With r2SCAN on HSE06 geometries, we obtain for nitrogen at an interstitial site in IGZO (InGaZnO4) (#10) (Ga and Zn ordered in rows, charge 0, spin 1/2, about Cs symmetry, nucleus: N with 1 O at 1.34 Å, 1 Ga at 1.91 Å and 1 In at 2.18 Å, part of the defect and with the most spin) (remark: in a test radical the isotropic part was over 25% off the all-electron value) an isotropic ¹⁴N hyperfine coupling a of 52.8 MHz and an axial ¹⁴N hyperfine coupling b (A∥ = a + 2b) of 38.8 MHz.
With r2SCAN+rVV10, we obtain for a polar Pca2_1 HfO2(001) slab between the (110) faces of two tungsten electrodes shorted together (8 cation planes thick, bcc W strained to fit the film, abrupt single-domain model, polarization counted from cubic fluorite, with 1/2 O removed and 1/2 N added for each outermost cation at its top interface, polarized toward the top interface, at the interface that the polarization points away from) (remark: not checked against measurements) an areal density of contacts from the film's O to the electrode's W of 19.1 per nm², a shortest length of contacts from the film's O to the electrode's W of 2.06 Å, a mean length of contacts from the film's O to the electrode's W of 2.19 Å, an areal density of contacts from the film's Hf to the electrode's W of 29.3 per nm², a shortest length of contacts from the film's Hf to the electrode's W of 2.93 Å and a mean length of contacts from the film's Hf to the electrode's W of 3.44 Å.
With r2SCAN, we obtain for an O atom (neighbours Ga at 1.82 Å (which has 4 O), Ga at 1.88 Å (5 O), In at 2.10 Å (5 O); 3.81 Å from the defect) at an O vacancy holding one H (charge -1; as H on metal; the missing O was bonded to 2 In, 1 Ga and 1 Zn; nearest metals Zn at 1.8 Å, Ga at 2.0 Å, In at 2.2 Å, In at 2.6 Å and In at 3.3 Å) in amorphous mixed oxide of indium, gallium and zinc in the atomic proportions 3:2:1 (remark: not checked against measurements; a learned potential made the glass; it may ionize in a larger cell; metals trap two of the electrons, and in HSE06 such forms are almost never as stable as charge +1; includes a lasting rearrangement of the glass; without the cell's charged background, about 0.2 eV higher per unit of positive charge; with the core hole its sign may differ) an initial-state O 1s binding-energy shift (relative to its element's mean in the defect-free film) of 0.06 eV and an initial-state O 1s binding-energy shift (relative to the same atom without the defect) of -0.54 eV.
With ωB97M-V/SMD//B3LYP-D4, we obtain for the earliest intermediate in the hydrolysis under H3O⁺ acid of the Ge-O bond joining Ge(OGeH3)2(OH) to OGeH3 (a GeO2 cluster model) in water (3 further explicit waters, etchant at 1 mol/L, associative path; at this point: adduct) a Ge-O Wiberg bond order (bond to the leaving group) of 0.44, an intrinsic atomic orbital charge on the central Ge of 1.72 e and an intrinsic atomic orbital charge on the leaving O of -0.77 e.
Calculations on Ni_Si at the (114)[1-10] symmetric tilt grain boundary in C11b WSi2 (1 solute atom per 0.82 nm²) with PBEsol (remark: not checked against measurements) yield a segregation energy from a substitutional site in bulk WSi2 (negative if bound) (most stable site) of -1.82 eV.
With TASK on r2SCAN geometries, we obtain for Ge-doped BP (F-43m, 6.7×10²⁰ cm⁻³, 1.56% of P sites substituted) (periodic dopants in charge state q = 0, undoped lattice parameters from r2SCAN, w/o SOC) (remark: not checked against measurements) a number of free holes per dopant of 1.
With r2SCAN+rVV10, we obtain for a loss peak (mostly the O-H stretch of OH bonded to Si) in the infrared difference spectrum (after less before, reacting groups only, field normal to the surface, 20 cm-1 line width) of the step O-SiMe3* + [AlMe2(OiPr)]2 → O-Al2Me3(OiPr)2* + SiMe4 (earlier: SiMe3(NMe2) binds at O-H and loses NMe2 as HNMe2) on Q³ α-cristobalite SiO2(101) surface (4.9 SiOH nm⁻²) (1.6 nm² surface cell) (remark: not checked against measurements; the product may have lower forms) an infrared intensity lost (per cell, as that of one line of the same height) of 36 km/mol.
With PBEsol on HSE06 geometries, we obtain for Mn on Ga's site next to Zn on Ga's site in wurtzite GaN (P63mc) (charge +1, spin 1, about Cs symmetry, nucleus: Zn with 4 N at 1.99 to 2.18 Å, part of the defect, 3.24 Å from the atom with the most spin) (remark: the isotropic part lacks core polarization) an isotropic ⁶⁷Zn hyperfine coupling a of 2.30 MHz and an axial ⁶⁷Zn hyperfine coupling b (A∥ = a + 2b) of 0.51 MHz.
With HSE06, we obtain for the complex formed by a lithium-on-aluminum substitution and a sulfur-on-nitrogen substitution in wurtzite aluminum nitride (#186) (charge 0, spin 1/2, about Cs symmetry, nucleus: N with 4 Al at 1.89 to 1.90 Å, 2.87 Å from the atom with the most spin, mean of 2 alike) a net p spin on the atom (in its PAW sphere) of 0.036 electrons.
With PBEsol, we obtain for the band of the C-H stretch of CH bonded to two C and Pt (2 modes per cell) at the reacting site after the step Pt(MeCp)Me3 → Pt(MeCp)Me2* + Me* on Ir(111) with no preadsorbed species (1.0 nm² surface cell) (remark: such values missed their lab check in r2SCAN+rVV10; other bonds also changed, which the equation doesn't show; the product may have lower forms) a harmonic wavenumber (intensity-weighted mean) of 3103 cm-1.
Calculations on vacancy-trapped iodine in molybdenum (Mo) (#229) (I coordinated by 14 Mo) with PBEsol on rescaled r2SCAN geometries (remark: not checked against measurements; the small cell strains the interstitial, raising its energy) yield a binding energy of interstitial I to the vacancy (positive if they attract, without zero-point energy) of 10.51 eV and a binding energy of interstitial I to the vacancy (positive if they attract, with zero-point energy from r2SCAN) of 10.53 eV.
With r2SCAN on HSE06 geometries, we obtain for Cl on C's site next to N on C's site in 4H-SiC (P63mc) (4H polytype, charge -1, spin 1/2, on the hexagonal site of C and the hexagonal site of C, about C1 symmetry, nucleus: Cl with 2 Si at 2.14 to 2.43 Å, part of the defect, 2.43 Å from the atom with the most spin) a quadrupole coupling eQVzz/h of ³⁵Cl of -22.4 MHz and a net spin on the atom (in its Voronoi cell) of 0.019 electrons.
Calculations on B at the coincidence interface of Cu(111) with N-terminated WC-type TaN(0001) (substituting on the most open Cu site, one solute atom per 0.66 nm², matched at 4:3 surface cells, rotated by 30°, TaN strained by -0.6% and -0.6%) with r2SCAN (remark: not checked against measurements; an idealized interface, with no sites tried inside the TaN) yield a segregation energy from an interstitial site in bulk Cu (negative if bound) of 0.21 eV.
Calculations on gallium- and yttrium-codoped wurtzite AlN, with 16.7% and 16.7% of cation sites occupied, respectively (zero pressure, single Al32Ga8Y8N48 SQS realization, uniform (no nucleation or domain walls) switching through the layered hexagonal structure) with r2SCAN+rVV10 yield a spontaneous polarization (half the charge switched along c) of 120.6 μC/cm², a mean travel of the anions relative to the cations of 1.169 Å and an effective charge of an anion over its travel of -2.98 e.
Calculations on an O atom (bonded to 3 Ga; 2.37 Å from the defect) at interstitial H (charge -1; as a hydroxyl; nearest metals Ga at 2.3 Å, Ga at 2.4 Å, Ga at 2.4 Å, Zn at 2.7 Å and Ga at 3.1 Å) in amorphous gallium-zinc oxide (5:1 Ga:Zn) with r2SCAN (remark: such values missed their lab check; a learned potential made the glass; metals trap two of the electrons; includes a lasting rearrangement of the glass) yield a quadrupole coupling C_Q of ¹⁷O of 5.62 MHz and a field-gradient asymmetry η of 0.19.
Calculations on a wurtzite-phase Al0.67Sc0.33N (0001) layer between two grounded Co (0001) contacts (t = 8 cation layers, cation-ordered alloy (minority species in zigzag chains), Co (hcp) lattice-matched to the film by straining the metal, abrupt monodomain model) with RPBE on r2SCAN+rVV10 geometries (remark: the same calculation in r2SCAN+rVV10 missed its lab check; an electrode reconstructed; includes any change in the interface's bonding) yield a change in the electron barrier on polarization switching (pointing away from the electrode minus toward it) of -0.09 eV.